Simulation summary

crystal; symmetry; system; method; result
Al2NiSc; Cmcm; (021) surface, terminated by Sc over Al; DFT (r2SCAN); electron work function 3.90 eV
Pd2ScSn2; Pmmn; (001) surface, terminated by Pd over 2 Sn; DFT (r2SCAN); electron work function 4.44 eV
sodium iron trifluoride; Cmcm; (011) surface, terminated by F over F and F, from the bulk band edges; hybrid DFT (HSE06); EA 2.31 eV
ordered Mg0.5Zn0.5Te; I-42d; -; r²SCAN+rVV10 with HSE06 band edges; "p-type Fermi-level pinning energy relative to the valence band maximum -0.09 eV; depth of the n-type pinning level below EC 0.50 eV"